HSE06 on r²SCAN geometries run on amorphous multicomponent oxide with In, Ga and Zn cations in a mole ratio of 1:4:1, Zn atom (neighbours O at 1.94, 1.98, 2.01 and 2.10 Å; nearest metal Ga at 2.90 Å; 2.41 Å from the defect) at interstitial H (charge +1; as a hydroxyl; nearest metals Zn at 2.4 Å, In at 2.7 Å, In at 2.8 Å, Zn at 2.9 Å and Ga at 3.2 Å) (remark: such values missed their lab check; a learned potential made the glass) finished: zinc-67 quadrupolar coupling C_Q = 33.5 MHz, asymmetry parameter η of the electric field gradient tensor = 0.14
optB88-vdW on rev-vdW-DF2 geometries run on bare Pt(111), ordered monolayer of the phosphonic acid C4H11O3P (R-PO(OH)2 → RPO3H* + ½ H2, R = butyl) (remark: not checked against measurements; a small difference, which magnifies errors) finished: incremental reaction energy per added molecule (3.75 → 4.28 nm⁻², negative if exothermic) = -0.8 eV
transition-state theory on r²SCAN+rVV10 run on α-cristobalite SiO2(101) with 4.9 Cl per nm², etch step (*O)3SiCl + HCl(g) + H2O(g) → (*O)2SiCl2 + *OH + H2O(g) (HCl breaking the Si-O back bond, with H2O as the proton's relay), 1.63 nm² cell (remark: this method missed its lab check on barriers; the products lie above the transition state) finished: common logarithm of the rate coefficient in s⁻¹ for crossing the barrier from the adsorbed state at 25 °C = -16.4, common logarithm of the rate coefficient in s⁻¹ for crossing the barrier from the adsorbed state at 250 °C = -4.8, common logarithm of the rate coefficient in s⁻¹ for crossing the barrier from the adsorbed state at 600 °C = 1.3
DFT-r2SCAN run on Ni impurity at the (20-21) symmetric tilt boundary with [1-210] tilt axis in hexagonal close-packed Ru, one solute atom per 0.72 nm² (remark: not checked against measurements; the host has moments that may be an artifact) finished: E(solute at its most stable site on either fracture surface) − E(solute on a substitutional site in bulk Ru) = -0.75 eV
r²SCAN molecular dynamics run on H-passivated Si(111) (initially one H per top-layer Si) with HCl added at a coverage of 3.5 nm⁻², recoil ejection of Cl from the surface, kick along the outward normal to the Cl atom, which has 1 Cl-Si bond to the surface and is outermost, 1.15 nm² cell at 0 K, one trajectory after a recoil of 4.271 eV, the departing fragment being the kicked atoms with any ligands that hung on them, less any that have broken away finished: peak force opposing the fragment's departure = 2.69 eV/Å, elevation gain of the outgoing fragment where the pull-back force peaks = 1.72 Å
PBEsol with a finer k-mesh on r²SCAN+rVV10 geometries run on shorted metal-ferroelectric-metal structure of Pca2_1 ZrO2(001) with W(110) as top and bottom electrodes, 10 cation planes thick, bcc W strained to fit the film, abrupt single-domain model, polarization counted from cubic fluorite (remark: the same calculation in HSE06 missed its lab check) finished: electron SBH at the interface on the tail side of the polarization vector = 1.34 eV, E_C − E_F at the interface that the polarisation points towards = 1.63 eV, hole SBH at the interface on the tail side of the polarization vector = 2.50 eV, hole Schottky barrier height with polarization pointing toward the interface = 2.20 eV
DFT-r2SCAN run on amorphous multicomponent oxide with In, Ga and Zn cations in a mole ratio of 1:1:2, Zn atom (with a share of the trapped electrons; neighbours O at 1.97, 2.05 and 2.12 Å; nearest metal In at 2.60 Å; 2.46 Å from the defect) at interstitial H (charge -1; as a hydroxyl; nearest metals Zn at 2.5 Å, Zn at 2.5 Å, Zn at 2.7 Å, Ga at 2.8 Å and In at 3.1 Å) (remark: such values missed their lab check; a learned potential made the glass; it may ionize in a larger cell; metals trap two of the electrons, and in HSE06 such forms are almost never as stable as charge +1; includes a lasting rearrangement of the glass) finished: zinc-67 quadrupolar coupling C_Q = 30.5 MHz, asymmetry parameter η of the electric field gradient tensor = 0.61
DFT-r2SCAN run on NiSi (Pnma), vacancy-assisted lanthanum migration, on Si's site, paired with a vacancy of Si, axes b < a < c (remark: not checked against measurements; an upper bound; activation energies built on it missed their lab check) finished: migration barrier E_m (∥ [010]) = 1.61 eV, upper bound on the migration barrier within the (001) plane = 2.33 eV, upper limit on the migration energy for diffusion in all three dimensions = 2.51 eV
DFT-r2SCAN run on amorphous Ga-Zn mixed oxide with a molar Ga-to-Zn ratio of 1:2, O atom (bonded to 1 Ga and 3 Zn at 1.83 to 2.11 Å), defect-free, quenched sample 3 (remark: such values missed their lab check; a learned potential made the glass) finished: ¹⁷O quadrupole coupling constant (C_Q) = -2.68 MHz, asymmetry parameter η of the electric field gradient tensor = 0.81
DD-PBE0 on HSE06 geometries run on monoclinic ZrO2, niobium–silicon complex (Nb_Zr–Si_Zr), charge 0, spin 1/2, about C1 symmetry, nucleus: Zr with 7 O at 2.03 to 2.36 Å, 3.5 Å from the atom with the most spin (remark: hardly checked against measurements for such a metal; the isotropic part is numerically unsure by about 3 MHz; the isotropic part lacks core polarization) finished: ⁹¹Zr isotropic hyperfine coupling constant = -5.89 MHz
ωB97M-V/SMD//B3LYP-D4 run on aqueous-phase reaction of CH3COOH with SiF3(OSiH3) to form SiF3(OC(O)(CH3)) and SiH3(OH), undissociated molecules at 1 mol/L in pure water, no explicit solvent (remark: checked against only a few measurements) finished: reaction free energy at 25 °C = 41.3 kJ/mol, electronic reaction energy = 41.4 kJ/mol
TASK run on N replacing O near the interface of an amorphous Al2O3 layer on amorphous InGaZn4O7, 6.4 Å into the amorphous InGaZn4O7 from interface 1, at a site bonded to 1 Ga + 1 In + 2 Zn (remark: one site in one model; the glass itself may hold the carrier; a nearby site is lower; a lower state of another sort isn't counted; includes a wider rearrangement of the stack; not converged with the cell's size; the same calculation in HSE06 missed its lab check) finished: E_t − E_v (+5/+2), a-InGaZn4O7 = 0.35 eV
HSE06 on r²SCAN geometries run on amorphous In-Zn mixed oxide with a molar In-to-Zn ratio of 1:2, Zn atom (bonded to 4 O at 1.92 to 2.03 Å), defect-free, quenched sample 4 (remark: such values missed their lab check; a learned potential made the glass) finished: zinc-67 quadrupolar coupling C_Q = 20.7 MHz
r²SCAN on r²SCAN+rVV10 geometries run on bare TiN(100), Hf atom (in C4H12HfN2; bonded to 2 N, and to N of the surface) of the adsorbed product of the step Hf(NMe2)3* → Hf(NMe2)2* + NMe2* (earlier: Hf(NMe2)4 dissociates at its bond to NMe2), coverage 0.86 per nm² (remark: the program warned about the relaxation's electronic state; the product may have lower forms) finished: ground-state Bader charge of Hf = 1.52 e, Bader charge on Hf in the core-hole state, including the charge of the hole = 1.22 e, increase in the adsorbate's Bader electron population with the core hole (an overestimate of the charge transfer) = 1.15
r²SCAN+rVV10 run on diamond(100)-(2×1), with one H on each dimer atom, after adsorbing 7.9 O per nm², removal of one surface atom as CO(g), 1.01 nm² cell (remark: not checked against measurements; an upper bound) finished: energy required for removal at the least strongly held site found, any ligands being taken from the surface = 4.42 eV
r²SCAN on r²SCAN+rVV10 geometries run on bare Ge(100), with buckled dimers (p(2×2)), intact adsorbed O3, coverage 0.78 per nm² (remark: at best metastable, as a reacted form is lower) finished: adsorption-induced vacuum level shift ΔE_vac (relative to the surface without adsorbate) = 0.60 eV
PBEsol ΔSCF on HSE06 geometries run on monoclinic HfO2(001) on amorphous SiO2, Si atom (bonded to 1 F at 1.57 Å and 3 O at 1.61 to 1.67 Å; bonded to the added F; 1.4 Å into the amorphous SiO2 from the interface) at an O vacancy with added 2 F (charge 0; 0.1 Å into the amorphous SiO2 from the interface) in a stack (remark: atoms' shifts narrowly missed their lab check; one small model of the interface; atoms move off their sites; the frozen core made Si's shifts 12% too large in test molecules) finished: Si 2p binding energy shift relative to the average inside the defect-free amorphous SiO2 = 0.25 eV, ΔE_init(Si 2p) relative to the mean binding energy inside defect-free a-SiO2 = 0.51 eV, Si 2p binding energy shift arising from final-state effects, relative to the average line inside the amorphous SiO2 in the absence of the defect = -0.26 eV
PBE0-D3(BJ)/SMD//B3LYP-D4 run on Si–N bond cleavage in Si(CH3)2(NH2)-NHSiH3 (SiCN cluster model) by HF with HCl in aqueous solution, 3 further explicit waters, etchant at 1 mol/L, its parts already together, associative path (remark: this method missed its lab check; the change with temperature is unreliable; ωB97M-V's Si-N barriers are far below those from measured etch rates) finished: common logarithm of the transition-state theory (TST) rate per bond per second with 1 molar pre-associated etchant at 80 °C = 6.6
PBE0-D3(BJ) on r²SCAN+rVV10 geometries run on hydrogenated amorphous carbon (a-C:H) with 36% H (modelled as C96H54), reaction C=C + HBr → C(Br)-CH of one molecule with one C=C bond, at one 1.34 Å bond picked as typical, with the attacked C bonded to 1 H and 2 C, and the double bond's other C to 3 C at angles of 113° and 127° to the bond (remark: the glass is a bond-switching model; the highest of 2 saddles) finished: theoretical Γ-point band gap of the cell at the transition state = 2.66 eV
HSE06 on r²SCAN geometries run on amorphous In-Zn mixed oxide with a molar In-to-Zn ratio of 5:1, O atom (bonded to 3 In and 1 Zn; 3.63 Å from the defect) at an O vacancy (charge +2; the missing O was bonded to 3 In and 1 Zn; nearest metals In at 2.2 Å, In at 2.3 Å, Zn at 2.7 Å, In at 2.7 Å and In at 3.4 Å) (remark: such values missed their lab check; a learned potential made the glass; the sign means little, as η is near 1) finished: ¹⁷O quadrupole coupling constant (C_Q) = -1.16 MHz
optB86b-vdW on r²SCAN geometries run on TaN (P-62m), palladium at the nitrogen position (Pd_N) (remark: not checked against measurements; may not be converged with the cell's size) finished: Pd impurity formation energy, referenced to bulk Pd and N2 = 7.90 eV
LAK on r²SCAN geometries run on amorphous In-Ga mixed oxide with a molar In-to-Ga ratio of 3:1, In atom (bonded to 6 O; 3.71 Å from the defect) at an O vacancy (charge +2; the missing O was bonded to 3 In and 1 Ga; nearest metals In at 2.2 Å, Ga at 2.2 Å, In at 2.3 Å, In at 2.5 Å and In at 3.3 Å) (remark: such values missed their lab check, which had only other elements; a learned potential made the glass; the structure isn't a minimum in HSE06) finished: indium-115 quadrupolar coupling C_Q = 187 MHz
r²SCAN with HSE06 band edges run on β-Si3N4 (P63/m), Ta on Si's site (remark: spin-orbit coupling matters here, and is left out; less sure for a partly filled d or f shell; a charge may not be stable; an unsure finite-size correction; the carriers may be the host's own; the host's gap may be too narrow; this method missed its lab check) finished: (3-/4-) transition level above the valence band = 5.73 eV, (3-/4-) transition level below the conduction band = 0.04 eV
DFT (LDA) run on wurtzite-structure ZnO containing 25 at.% sodium and 25 at.% aluminum relative to total cations, stress-free, one quasi-random Zn24Na12Al12O48 cell (remark: not checked against measurements) finished: a lattice parameter = 3.235 Å, cell length c = 5.115 Å